{"formula": "BiCu2Y5", "sg": "No. 140", "xc": "r²SCAN", "interband ε2 (3 eV)": 8.8, "interband ε2 (5 eV)": 6.8}
{"formula": "USbAs", "sg": "No. 129", "xc": "r²SCAN", "formation energy [eV per atom]": -0.8}